| crystal | system | method | remark | result |
|---|---|---|---|---|
| Si(111) with one H bonded to every outermost Si atom | etch step (*Si)SiHF2 → *SiH + SiF2(g) (SiF2 leaving), 1.15 nm^2 surface supercell | rev-vdW-DF2//r2SCAN+rVV10 | r2SCAN+rVV10 missed its lab check on desorption | ΔE_rxn (to separated products) 1.52 eV; E_des(product) 0.23 eV |
| elementary step TiCl₂* + H* → TiCl* + HCl* on TiSi(210) with Si termination (b < c < a setting) | - | optB88-vdW//rev-vdW-DF2 | this method puts whole depositions too far uphill | reaction energy with each species adsorbed separately 2.37 eV |
| SiHF* decomposition to SiH* + F* on the Si termination of C49-TiSi₂(021) in the a < c < b cell setting | - | optB88-vdW//rev-vdW-DF2 | not checked against measurements | reaction energy with each species adsorbed separately -0.19 eV |
| the reaction CH2C(O)CCO* → CHC(O)CCO* + H* on Ir(211) | - | optB88-vdW//rev-vdW-DF2 | not checked against measurements | reaction energy with each species adsorbed separately -0.02 eV |
| elementary step Ru(C₂H₅)Cl₃* + * → Ru(C₂H₄)Cl₃* + H* on RuAl(100) with Al termination | - | RPBE//rev-vdW-DF2 | this method puts whole depositions too far uphill; the program warned about an electronic state | reaction energy with each species adsorbed separately -0.10 eV |
| a-Si₃N₄ slab terminated by NH₂ (4.3 nm⁻²) and NH (4.3 nm⁻²) | reaction Hf(NMe2)4 → HfC8H24N4* (in which the surface's N-Si bond parts; Hf(NMe2)4 = tetrakis(dimethylamido)hafnium), simulation cell cross-section 1.16 nm² | ωB97M-V//r2SCAN+rVV10 | not checked against measurements; its edge-sharing tetrahedra may be unusually reactive; one patch of a glass that a learned potential made; other bonds change too; the slab has a lower form | reaction energy from the separated reactants to the adsorbed products, with the surface annealed -2.21 eV |
| amorphous WO₃ with 4.1 × 10¹⁴ OH/cm² (model of W native oxide) | reaction O-H* + Hf(OiPr)4 → O-Hf(OiPr)3* + iPrOH (Hf(OiPr)4 = tetraisopropoxohafnium), simulation cell cross-section 1.46 nm² | HSE06-D3(BJ)//r2SCAN+rVV10 | not checked against measurements; one patch of a glass that a learned potential made; other bonds change too | final-state energy with products adsorbed, relative to reactants at infinite separation -2.96 eV; overall reaction energy, separated reactants to separated products -1.69 eV; energy of desorption of the volatile product 1.28 eV |
| F-covered NiAl(110) (4.3 F/nm² on the terrace) | etch step *AlF2 + *F → AlF3(g) (the Al is an adatom, and takes F from the terrace), 0.92 nm^2 surface supercell | r2SCAN+rVV10 | not checked against measurements | ΔE_rxn (to separated products) 1.44 eV; reaction energy with the adsorbed products as the final state -0.75 eV; E_des(product) 2.19 eV; ΔE_r to the lowest-energy adsorbed product found -0.82 eV; desorption energy of the gaseous product relative to its most stable adsorbed state found 2.26 eV |
| SiH₂Cl* dissociation to SiHCl* + H* over the Ru/Si-terminated CsCl-type RuSi(110) slab | - | r2SCAN+rVV10//rev-vdW-DF2 | not checked against measurements | reaction energy with each species adsorbed separately 0.29 eV |
| cyclo[C(CCH₂)CHCH(O)CHCH]* + O* → cyclo[C(CCH)CHCH(O)CHCH]* + OH* on Ru(101̄1) | - | rev-vdW-DF2 | not checked against measurements | reaction energy with each species adsorbed separately 0.21 eV |
| CH₂C(O)N(ads) → CH₂CN(ads) + O(ads) on the Cu(111) surface | - | r2SCAN+rVV10//rev-vdW-DF2 | not checked against measurements | reaction energy with each species adsorbed separately 0.12 eV |
| surface reaction NH₃* + I* → NH₂* + HI* on the Si-terminated (112) surface of tetragonal MoSi₂ | - | optB88-vdW//rev-vdW-DF2 | not checked against measurements | reaction energy with each species adsorbed separately 1.14 eV |
| reaction HCl* → Cl* + H* on Si-terminated CoSi2(111) precovered with 8.1 Cl per nm² | cell cross-section 1.12 nm^2 | RPBE//rev-vdW-DF2 | not checked against measurements; the surface itself rearranges | reaction energy with each species adsorbed separately 1.31 eV |
| elementary step cyclo[C(CH₃)(SiH₂)CHCHCHCH]* → C5H4Me* + SiH₂* on the silicon-terminated PtSi(011) surface (cell with b < a < c) | - | optB88-vdW//rev-vdW-DF2 | not checked against measurements | reaction energy with each species adsorbed separately 0.39 eV |
| conversion of adsorbed CH₂CHCH and adsorbed oxygen into adsorbed CHCHCH and adsorbed OH on Rh(211) | - | optB88-vdW//rev-vdW-DF2 | not checked against measurements | reaction energy with each species adsorbed separately -0.34 eV |
| Mo(110) with 8.0 F/nm² on the terrace | etch step *MoOF + *F → MoOF2(g) (the Mo is an adatom, and takes F from the terrace), 1.12 nm^2 surface supercell | r2SCAN+rVV10 | not checked against measurements | ΔE_r to the lowest-energy adsorbed product found 0.47 eV |
| otherwise H-terminated Si(001)-(2×1) | reaction Cl* + H* → HCl(g) (recombinative desorption) at neighbouring atoms of two dimers in one row (Si-Cl and C-H), periodic surface cell, 2.36 nm² | HSE06-D3(BJ)//r2SCAN+rVV10 | not checked against measurements; other bonds change too; the surface rearranged as it relaxed | ΔE_rxn (separated products) 3.72 eV; ΔE(ads. products), pre-desorption reaction energy 3.41 eV; energy required to desorb the gaseous product 0.31 eV |
| clean W(110) | reaction Hf(NMe2)4 → Hf(NMe2)3* + NMe2* (Hf(NMe2)4 = tetrakis(dimethylamido)hafnium) at a full inhibitor layer of ethanol (bound by EtOH → C2H5O* + ½ H2; 6.7 per nm²), simulation cell cross-section 1.48 nm² | optB88-vdW//r2SCAN+rVV10 | not checked against measurements; a product has no bond to the surface, and might desorb; the inhibitors move aside, over an unknown barrier | final-state energy with products adsorbed, relative to reactants at infinite separation 1.99 eV |
| the reaction Al(N(CH3)2)* → Al* + N(CH3)2* on Al/Co-terminated CoAl(110) | - | rev-vdW-DF2 | this method puts whole depositions too far uphill | reaction energy with each species adsorbed separately 0.64 eV |
| amorphous Al2O3 with 7.2 OH per nm² | reaction O-H* + HBpin → O-B(pin)* + H2 (HBpin = pinacolborane), 1.11 nm² cell | r2SCAN+rVV10 | not checked against measurements; one patch of a glass that a learned potential made; other bonds change too; the slab has a lower form | final-state energy with products adsorbed, relative to reactants at infinite separation -1.73 eV; overall reaction energy, separated reactants to separated products -1.62 eV; energy of desorption of the volatile product 0.10 eV |
| dissociation of adsorbed SiClF₂ into adsorbed SiF₂ and an adsorbed Cl atom on Ni-terminated δ-Ni₂Si(100) (axes b < a < c) | - | rev-vdW-DF2 | not checked against measurements | reaction energy with each species adsorbed separately 0.10 eV |
| the reaction CH* → C* + H* on Si-terminated tetragonal WSi2(112) | - | RPBE//rev-vdW-DF2 | not checked against measurements; the surface itself rearranges | reaction energy with each species adsorbed separately 0.80 eV |
| reaction Mo((CH3)3CN)2(N(CH3)2)2(NH2)* → Mo((CH3)3CN)2(HN(CH3)2)(N(CH3)2)(NH)* on Mo/N-terminated β-Mo2N(001) | - | r2SCAN+rVV10//rev-vdW-DF2 | this method puts whole depositions too far uphill | reaction energy with each species adsorbed separately 0.20 eV |
| reaction NH₃* + F* → NH₂* + HF* on the Co/Si-terminated CoSi(100) surface | - | RPBE//rev-vdW-DF2 | not checked against measurements | reaction energy with each species adsorbed separately 1.12 eV |